Simulation summary

AlCu2InS2Se2 (C2) by r²SCAN (remark: signs depend on the cell's orientation) → r32^el -1.06 pm/V, r43^el -1.08 pm/V, r41^el -1.48 pm/V, r63^el -1.47 pm/V, r52^el -1.46 pm/V, r61^el -0.24 pm/V